DFT results

Al4SnS7 (space group Pc); r2SCAN meta-GGA; field gradient Vzz (Sn): -14.4 ×10²¹ V/m²; field gradient's asymmetry (Sn): 0.55
Ti9In3O2 (space group C2); r2SCAN meta-GGA; states at the Fermi level: 0.51 per eV per atom
Tl3BiCl6 (space group P4_2/m); r2SCAN+rVV10; formation energy: -1.3 eV per atom
CuMn4O8 (space group C2/m); r2SCAN+U; hole mass (at 13° from the normal to the ab plane): 1.3 m_e; hole mass (along b): 3.2 m_e; hole mass (at 13° from a): 5.3 m_e
Cs2SbCl7 (space group Fm-3m); r2SCAN+rVV10 shifted to the HSE06 gap; refractive index at long wavelengths: 2.26; electronic permittivity: 5.12; refractive index at 589 nm: 4.11; onset of direct absorption at 1 per μm: 1.81 eV; theoretical onset above band gap: 0.46 eV; onset of direct absorption at 10 per μm: 1.95 eV
KTaBr6 (space group F-43m); r2SCAN+rVV10; formation energy: -1.3 eV per atom
SrIrZnGa2 (space group P4/mmm); r2SCAN meta-GGA; reflectance (450 nm): 44 %; reflectance (550 nm): 41 %; reflectance (633 nm): 39 %; reflectance (650 nm): 38 %
CoCrO3 (space group R-3); r2SCAN+U; shear modulus: 137 GPa; Young's modulus: 344 GPa; Poisson ratio: 0.25; density: 5.79 g/cm³; hydrostatic bulk modulus: 232 GPa; universal anisotropy index: 0.27
Y4Ag3Ga (space group R-3m); r2SCAN meta-GGA; volume: 24 Å³ per atom
Ba6Ti5OS15 (space group C222_1); r2SCAN meta-GGA; electrons per atom (filled shells, Ba 5p): 6.0; band centre from the valence band top (filled shells, Ba 5p): -12.24 eV; electrons per atom (filled shells, Ti 3d): 2.5; band centre from the valence band top (filled shells, Ti 3d): -2.74 eV; electrons per atom (filled shells, O 2p): 4.8; band centre from the valence band top (filled shells, O 2p): -4.24 eV
BaGa2Al4 (space group Cmmm); r2SCAN meta-GGA; bulk modulus: 52 GPa
Y3PdZn3 (space group Imm2); r2SCAN meta-GGA; plasma frequency: 3.14 eV; rms Fermi velocity: 3.30 ×10⁵ m/s; resistivity times mean free path: 17.9 ×10⁻¹⁶ Ω m²; lowest plasma frequency: 2.01 eV; highest plasma frequency: 3.85 eV; resistivity times mean free path along best axis: 12.9 ×10⁻¹⁶ Ω m²